Simulation summary

Formula	Space group	Case	Functional	Remark	Result
the reaction CH3CHC* → CH2CHC* + H* on Si-terminated PtSi(011) (axes b < a < c)	-	-	optB88-vdW//rev-vdW-DF2	not checked against measurements; the surface itself rearranges	ΔE_r (each adsorbed species calculated separately) -0.26 eV
pristine Co(0001) slab	-	band of the twist of CH2 bonded to C and S (mixed with the rock of CH3 bonded to C; the higher in wavenumber of 2 such; one mode per cell) at the reacting site after the step EtSH → SEt* + H* (EtSH dissociates at a bond to H), 0.8 nm² cell	PBEsol	such values missed their lab check in r2SCAN+rVV10; the product may have lower forms	harm. freq. 1192 1/cm
layered hexagonal (held flat) Al0.67Sc0.33N with Y on 8.33% of the cation sites	-	stress-free, one quasi-random Al28Sc16Y4N48 cell	LDA	not checked against measurements	lattice constant a 3.463 angstrom; unit-cell edge c 4.320 angstrom
B1 MgO	-	interstitial H (H_i), charge -1, no free-carrier scattering, 1e20 defects/cm³	r2SCAN + T-matrix and Boltzmann transport	this method missed its lab check on dopants that give free carriers; the defect's scattering is probably a little low	average phonon-defect scattering rate at 2 THz due to force-constant changes only 8.4 ns⁻¹; average phonon-defect scattering rate at 3 THz due to force-constant changes only 51 ns⁻¹; average phonon-defect scattering rate at 4 THz due to force-constant changes only 150 ns⁻¹; average phonon-defect scattering rate at 6 THz due to force-constant changes only 290 ns⁻¹; average phonon-defect scattering rate at 8 THz due to force-constant changes only 150 ns⁻¹; average phonon-defect scattering rate at 12 THz due to force-constant changes only 150 ns⁻¹
TiO2 in the rutile structure with Ge occupying 1 of the Ti sites in 8 formula units	-	(110) film clamped to the lattice of MoO2, space group Cm, the ideal rutile cell's axes a ≤ b	r2SCAN+rVV10	not checked against measurements; for one orientation of the dopants; undoped rutile TiO2 comes out much too soft; includes local shifts around the defects	mean polar displacement Δ_Ti along a 0.025 angstrom; average polar displacement of Ti along b 0.025 angstrom; average polar shift of Ti in the c direction 0.003 angstrom; ionic polarisation using formal charges 0.8 μC/cm2
AlH2(N(CH3)3)(ads) → AlH(N(CH3)3)(ads) + H(ads) on Rh(111)	-	-	rev-vdW-DF2	this method missed its lab check	reaction barrier measured from the adsorbed reactant 0.05 eV
F absorbed interstitially just beneath the NiSi(111) surface with Ni/Si termination	-	axes b < a < c, the most weakly bound atom of an adsorbed layer of 10.4 F atoms/nm² (8 per cell), with the others left on the surface, most stable site up to 2.15 Å deep	r2SCAN+rVV10 on rescaled rev-vdW-DF2 geometries	the same calculation in rev-vdW-DF2 missed its lab check on pure metals; metastable, as a structure with another adatom moved lies lower; reference state: metastable, as a structure with a displaced host atom lies lower	relative energy vs. surface F 3.27 eV
charge-compensated Be-doped tetragonal HfO2 (P42/nmc) with Be on 9.38% of cation sites and vacancies on 4.69% of O sites	-	stress-free, one quasi-random Hf29Be3O61 cell	LDA	not checked against measurements; the tetragonal cell is distorted, and is tetragonal only on average	ε_∞ (mean) 4.86
CoSi2(111) (bare, Si-Co-Si termination)	-	N atom (bonded to 2 C and Si, and to Si of the surface; one of 2 alike) of intact adsorbed SiMe2(NMe2)2, coverage 0.91 per nm²	r2SCAN ΔSCF on r2SCAN+rVV10 geometries	its lab check passed, but had no case like this	N 1s XPS peak position on a Fermi-referenced binding-energy scale calibrated with one measured line 400.07 eV
cubic BN	-	interstitial O (O_i), neutral, 1e20 defects/cm³	HSE06 (partly with r2SCAN force constants) + T-matrix and Boltzmann transport	the same calculation in r2SCAN missed its lab check; from a small supercell, whose images affect the defect strongly	lattice thermal conductivity at 300 K with defect scattering from force-constant changes only (defect mass neglected) 518 W m-1 K-1
amorphous In-Ga oxide (In:Ga = 1:5)	-	H atom (neighbours Ga at 1.58 Å (which has 4 O), Ga at 1.99 Å (4 O); nearest O at 2.18 and 2.37 Å; H at 2.09 Å) at an O vacancy holding two H (charge 0; as two H on metals; the missing O was bonded to 3 Ga; nearest metals Ga at 2.0 Å, Ga at 2.0 Å, Ga at 2.5 Å, Ga at 3.2 Å and Ga at 3.6 Å)	LAK on r2SCAN geometries	such values missed their lab check, which had only other elements; a learned potential made the glass	C_Q(²H) 0.095 MHz; quadrupolar asymmetry 0.01
an isolated pair of neutral Ti and Nb atoms	-	lowest electronic state found, relative to the separate atoms	scalar-relativistic CCSD(T)	not checked against measurements	V(r = 0.9 Å) 179.5 eV; V(r = 1 Å) 109.1 eV; V(r = 1.1 Å) 65.86 eV; V(r = 1.2 Å) 39.01 eV; V(r = 1.3 Å) 22.07 eV; V(r = 1.4 Å) 11.40 eV
bixbyite In2O3	Ia-3	Au on In's site, charge 0, on the In site with 6 O at 2.13 to 2.23 Å, atom: In with 6 O at 2.05 to 2.25 Å, 3.9 Å from the defect	PBEsol ΔSCF on r2SCAN geometries	such values missed their lab check, which had only other elements	In 3d binding energy shift with respect to the corresponding site in the pristine bulk -0.19 eV; In 3d XPS chemical shift vs. the mean of all indium sites in the defect-free crystal -0.18 eV
monoclinic HfO2	-	interstitial F (F_i), net spin 1 μB at charge 0 and 0 μB at charge -1, in a metastable form at charge 0	HISS	such values missed their lab check	Franck–Condon relaxation energy in charge state 0 after a vertical transition from charge state -1 1.60 eV; Huang–Rhys factor S for relaxation in charge state 0 from the geometry of charge state -1 48; energy of the effective phonon mode at charge 0, 1D configuration coordinate for the 0/-1 transition 29 meV; Franck–Condon relaxation energy in charge state -1 after a vertical transition from charge state 0 1.79 eV; Huang–Rhys factor S for relaxation in charge state -1 from the geometry of charge state 0 51; energy of the effective phonon mode at charge -1, 1D configuration coordinate for the 0/-1 transition 31 meV
SiGe:Bi (F-43m, N_Bi = 7.3×10²⁰ cm⁻³, 3.12% of Si sites)	-	ordered alloy, periodic array of neutral dopants, at the undoped r2SCAN lattice, no spin-orbit coupling	TASK on r2SCAN geometries	the same calculation in HSE06 missed its lab check	calculated ΔE_g (undoped host, same electron density, jellium background) -0.025 eV; electron optical effective mass (undoped host, same electron concentration, jellium background) 0.352 mₑ; intraband plasma frequency of the pure host at equal electron doping with a homogeneous neutralizing background 1.69 eV
amorphous Si3N4 with 4.3 NH2 and 4.3 NH per nm²	-	etch step (*N)2SiF2 + H2O(g) → (*N)SiF2(OH) + *NH (H2O breaking the Si-N back bond; once the site has reacted with 1 HF), at the Si that starts bonded to F at 1.59, F at 1.60, N at 1.72 and N at 1.73 Å, whose 1.72 Å bond breaks, 1.16 nm² cell	HSE06-D3(BJ)//r2SCAN+rVV10	not checked against measurements; one patch of a glass that a learned potential made; one site of one small amorphous model; the surface is metastable, as it has a lower form	initial-state adsorption energy E_ad (negative for binding) -0.64 eV; product energy relative to the separated reactants at the best site found -1.28 eV